{"formula": "SnSiO3", "case": "isolated sheet", "xc": "PBEsol", "mean distance to the nearest neighbour [Å]": 1.854, "height between the outermost atoms [Å]": 4.380, "lattice constant a [Å]": 4.720, "mean distance from the Si site to its 6 nearest neighbours [Å]": 1.785}
{"formula": "ordered MnS0.5Te0.5", "sg": "Pm", "case": "-0.75% uniaxial strain along [100]", "xc": "PBEsol", "remark": "doubtful", "lattice constant a [Å]": 6.478}
{"formula": "Y2MnFeO6", "sg": "P-6m2", "xc": "PBE", "remark": "not the ground state", "net moment [μB/atom]": 0.82}
{"formula": "ordered GaP0.5As0.5", "sg": "P3m1", "case": "+4.5% biaxial strain in the (0001) plane", "xc": "PBEsol", "remark": "doubtful: the gap is so narrow that the bands may be inverted", "mean electron mass [m_e]": 0.12}